Computed values

β-BeO, -1% uniaxial strain along [110] by DFT-HSE06 (remark: without LO-TO splitting) => highest optical phonon frequency at Γ 1002 cm-1; vs measured: unstrained BeO (bromellite, P63mc): highest zone-centre phonon = 1097 cm⁻¹ (Raman)
rhombohedral Ge1 Lu2 Mg1 O6 (space group R3, rhombohedral) by r2SCAN+SOC => theoretical band gap 4.82 eV